| crystal | case | method | remark | result |
|---|---|---|---|---|
| amorphous SiO2 with 4.1 Si-CH3 per nm² | O atom (in OH; bonded to H, and to C of the surface; accepting an H bond from O, donating an H bond to O) of reacted H2O2 (split into OH (on Si) and CH4O (with CH3 from the slab, with no bond to the surface)), coverage 0.69 per nm² | r2SCAN ΔSCF on r2SCAN+rVV10 geometries | its lab check passed, but had no case like this; one small patch, and a learned potential made the glass; other products may be lower | O 1s XPS peak position on a binding-energy scale zeroed at the adsorbate-free surface's vacuum level and calibrated with one measured line 538.17 eV; O 1s relative binding energy (substrate line set to zero) 0.83 eV; O 1s CLS in the initial-state approximation, relative to the substrate peak 0.10 eV; final-state term of ΔEB(O 1s) relative to the substrate peak 0.73 eV |
| HfO₂ (amorphous, 6.7 surface OH per nm²) | surface O atom (bonded to 3 Hf; 3.9 Å below the adsorbate-free surface's top heavy atom) beside reacted F2 (split into 2 × F (on Hf)), coverage 0.84 per nm² | r2SCAN ΔSCF on r2SCAN+rVV10 geometries | its lab check passed, but had no case like this; one small patch, and a learned potential made the glass; other products may be lower | O 1s XPS peak position on a binding-energy scale zeroed at the adsorbate-free surface's vacuum level and calibrated with one measured line 534.21 eV; O 1s relative binding energy (substrate line set to zero) -0.14 eV; O 1s CLS in the initial-state approximation, relative to the substrate peak -0.24 eV; final-state term of ΔEB(O 1s) relative to the substrate peak 0.10 eV |
| bare α-Al₂O₃ (0001) substrate | surface O atom (bonded to 3 Al, and to Ga of the adsorbate; 0.1 Å below the adsorbate-free surface's top heavy atom) beside intact adsorbed GaEt3, coverage 0.73 per nm² | HSE06 ΔSCF on r2SCAN+rVV10 geometries | its lab check passed, but had no case like this; at best metastable, as a reacted form is lower | O 1s XPS peak position on a binding-energy scale zeroed at the adsorbate-free surface's vacuum level and calibrated with one measured line 535.91 eV; O 1s relative binding energy (substrate line set to zero) 0.68 eV |